Simulation summary

* GaAlSb2 (C222), Te substituting for Sb, 6.25% Te: N12 density of states N(E) averaged over approximately E_F ± 0.4 eV 0.380 states/eV per atom
* V9Te7Se (P1): DFT-HSE06 (remark: doubtful: the cells may differ in a second way, such as a distortion that only some of them made, so their differences needn't come from the stated change) density of states N(E) averaged over approximately E_F ± 0.4 eV 0.392 states/eV per atom
* Sc4BiTe2Se (P2/m), neutral Te vacancy (site 1 of 2), 32-atom cell: DFT-r2SCAN density of states N(E) averaged over approximately E_F ± 0.4 eV 0.605 states/eV per atom
* SrCa2Zn9 (C2/m), Ta substitutional on Ca, 1 in 6: DFT-r2SCAN density of states N(E) averaged over approximately E_F ± 0.4 eV 0.438 states/eV per atom
* Sn3Si4C3 (Cm): vdW-DF-cx density of states N(E) averaged over approximately E_F ± 0.4 eV 0.193 states/eV per atom
* Sn6Te3Se2 (C2/m): DFT-PBEsol density of states N(E) averaged over approximately E_F ± 0.4 eV 0.369 states/eV per atom
* Ti4SbN2S (P-6m2), neutral Sb vacancy, 32-atom cell: DFT-r2SCAN (remark: doubtful: the average over energy may be far from the value at the Fermi level itself, and can even change the other way) density of states N(E) averaged over approximately E_F ± 0.4 eV 0.529 states/eV per atom
* Cu6Zn5Ge (P2/m), Ni substitutional on Cu (next to 4 Cu, 2 Ge and 6 Zn), 1 in 12: DFT-PBEsol density of states N(E) averaged over approximately E_F ± 0.4 eV 0.260 states/eV per atom
* VW2B2 (P4/mbm), C substitutional on B, 1 in 12: DFT-PBEsol density of states N(E) averaged over approximately E_F ± 0.4 eV 0.471 states/eV per atom
* CdPtRh2O6 (Cmmm): DFT-PBEsol density of states N(E) averaged over approximately E_F ± 0.4 eV 0.626 states/eV per atom
* Hf8C4N (R-3m), O substitutional on C (site 1 of 2), 1 in 8: AM05 density of states N(E) averaged over approximately E_F ± 0.4 eV 0.358 states/eV per atom
* Ir3Ni4 (I4/mmm), Pt substitutional on Ir (next to 8 Ir and 4 Ni), 1 in 15: DFT-HSE06 density of states N(E) averaged over approximately E_F ± 0.4 eV 0.780 states/eV per atom
* LaNi4Au (P-6m2), neutral Ni vacancy (6-fold site), 36-atom cell: DFT-r2SCAN density of states N(E) averaged over approximately E_F ± 0.4 eV 0.797 states/eV per atom, spin polarisation of the electronic states near the Fermi level -48.04 %, total magnetic moment per cell 7.386 μB, largest atomic spin magnetic moment 0.447 μB
* La2VIr4Si3 (P-4m2): vdW-DF2 density of states N(E) averaged over approximately E_F ± 0.4 eV 0.676 states/eV per atom, spin polarisation of the electronic states near the Fermi level -3.49 %, largest atomic spin magnetic moment 0.504 μB
* IrNi2CuAl4 (Pmm2), neutral Cu antisite on the Ir site (next to 8 Al, 3 Cu and 3 Ir), 32-atom cell: r²SCAN+rVV10 density of states N(E) averaged over approximately E_F ± 0.4 eV 0.309 states/eV per atom
* CoAlSi (F-43m), Ir substituting for Co, 1 in 8: DFT (LDA) density of states N(E) averaged over approximately E_F ± 0.4 eV 0.596 states/eV per atom
* TaMo3Ge7Si (Pm), neutral Mo-on-Ge antisite (next to 4 Ge, 3 Mo and 1 Ta), 24-atom cell: DFT-PBEsol density of states N(E) averaged over approximately E_F ± 0.4 eV 0.292 states/eV per atom
* HfTi4C2N3 (R3m): DFT (LDA) density of states N(E) averaged over approximately E_F ± 0.4 eV 0.339 states/eV per atom
* TaNb2Mo5 (I4/mmm): r²SCAN+D3(BJ)-ATM density of states N(E) averaged over approximately E_F ± 0.4 eV 0.545 states/eV per atom
* BaAu3Ga2 (P6/mmm), neutral interstitial H, 36-atom cell: OFR2 density of states N(E) averaged over approximately E_F ± 0.4 eV 0.405 states/eV per atom
* Sr2Rh4ZnSn3 (C222), Sb substituting for Sn (5-fold site), 1 in 9: DFT-HSE06 density of states N(E) averaged over approximately E_F ± 0.4 eV 0.374 states/eV per atom
* L12 MnPt3 (Pm-3m), Co substituting for Mn, 1 in 8: DFT-r2SCAN (remark: doubtful) density of states N(E) averaged over approximately E_F ± 0.4 eV 0.682 states/eV per atom
* W7Mo (R-3m), Ta substitutional on Mo, 1 in 4: AM05 density of states N(E) averaged over approximately E_F ± 0.4 eV 0.514 states/eV per atom
* SrHf3As4 (P63/mmc), neutral As vacancy (next to 3 Hf and 3 Sr), 48-atom cell: BEEF-vdW density of states N(E) averaged over approximately E_F ± 0.4 eV 0.387 states/eV per atom
* Mg3Y3PtSi2 (P-62m): DFT-r2SCAN density of states N(E) averaged over approximately E_F ± 0.4 eV 0.349 states/eV per atom
* Sc4RuAg (P4/mmm), neutral Ag antisite on the Sc site (next to 4 Ag and 9 Sc), 24-atom cell: optPBE-vdW density of states N(E) averaged over approximately E_F ± 0.4 eV 1.071 states/eV per atom
* NiFe (P63/mmc): BEEF-vdW density of states N(E) averaged over approximately E_F ± 0.4 eV 1.019 states/eV per atom, spin polarisation of the electronic states near the Fermi level -51.78 %, largest atomic spin magnetic moment 2.502 μB; vs lab value: Fe0.5Ni0.5 (alloy, Fm-3m): ordered moment = 2.6 μB (for Fe, neutron diffraction and magnetometry)
* YPdAl5 (P4/mmm), neutral Pd vacancy, 28-atom cell: DFT-r2SCAN density of states N(E) averaged over approximately E_F ± 0.4 eV 0.294 states/eV per atom
* Sc4As3Se (Cmmm): DFT-PBEsol density of states N(E) averaged over approximately E_F ± 0.4 eV 0.264 states/eV per atom
* Pd8SnAs2 (P-1): vdW-DF2 density of states N(E) averaged over approximately E_F ± 0.4 eV 0.401 states/eV per atom
* Ba5Al6 (P-6m2), K substitutional on Ba (5-fold site), 1 in 15: BEEF-vdW density of states N(E) averaged over approximately E_F ± 0.4 eV 0.661 states/eV per atom
* Hf3AlN2 (P63/mmc): DFT-r2SCAN density of states N(E) averaged over approximately E_F ± 0.4 eV 0.338 states/eV per atom